First-principles data

Formula  Space group  Case  Method  Remark  Result
cubic ordered AlSb₀.₁₂₅As₀.₈₇₅  F-43m  point defect Be_Al, ordered alloy, 16e, first shell 3 As and 1 Sb at 2.49 Å on average, optimal growth conditions for the defect, Δμ_Be = 0 eV, Δμ_Al = -0.53 eV (elemental reference)  r²SCAN with HSE06 band edges  not checked against measurements  formation energy in the -1 charge state with the Fermi level at the valence band maximum 1.19 eV; formation energy with the Fermi level at midgap 0.37 eV
ferroelectric LiTaO₃  -  point defect Pb_Li, best-case growth conditions for incorporation, μ_Pb = 0 eV and μ_Li = -2.27 eV with the elemental standard states as zero  r²SCAN with HSE06 band edges  not checked against measurements  formation energy in the +3 charge state with the Fermi level at the valence band maximum -6.45 eV; formation energy in the +2 charge state with the Fermi level at the valence band maximum -3.74 eV; formation energy in the +1 charge state with the Fermi level at the valence band maximum -1.47 eV; formation energy with the Fermi level at midgap 1.25 eV
zinc blende ZnSe  -  point defect Ir_Zn, best-case growth conditions for incorporation, μ_Ir = 0 eV and μ_Zn = -1.08 eV with the elemental standard states as zero  r²SCAN with HSE06 band edges  the defect may not keep this charge in a larger cell; an unsure finite-size correction; not checked against measurements  formation energy in the +3 charge state with the Fermi level at the valence band maximum 1.64 eV
rock salt PbS  -  point defect Cuᵢ, optimal growth conditions for doping, Cu at 0 eV on a chemical-potential scale where the pure element is 0  r²SCAN+rVV10 with HSE06 band edges  a lower state may be missing; not checked against measurements  formation energy in the +1 charge state with the Fermi level at the valence band maximum 0.56 eV; formation energy with the Fermi level at midgap 0.97 eV
rhombohedral LaAlO3  R-3c  interstitial Ag, with the pure elements as reservoirs  HSE06 hybrid DFT  a lower state may be missing; the guest may have taken a host atom's site; not converged with the cell's size; not checked against measurements  formation energy in the -1 charge state with the Fermi level at the valence band maximum 15.29 eV
ZrO2  P42/nmc  La on Zr's site, with the pure elements as reservoirs  HSE06 hybrid DFT  a hybrid suits this metal reservoir poorly; not checked against measurements  formation energy in the +1 charge state with the Fermi level at the valence band maximum 1.49 eV
triclinic ordered GeSe₀.₇₅S₀.₂₅  P-1  point defect Br_S, ordered alloy, under the most favorable growth conditions for the defect, Δμ_Br = -1.08 eV and Δμ_S = -0.6 eV relative to the elemental phases  r²SCAN+rVV10 with HSE06 band edges  not checked against measurements  formation energy in the +1 charge state with the Fermi level at the valence band maximum 0.29 eV; formation energy with the Fermi level at midgap 1.02 eV
Pb2ZrTiO6  R3m  Ru on Zr's site, in the growth that favours it most, with chemical potentials relative to the elements of 0 eV for Ru and -7.58 eV for Zr  r²SCAN with HSE06 band edges  not converged with the cell's size; not checked against measurements  formation energy in the -3 charge state with the Fermi level at the valence band maximum 9.06 eV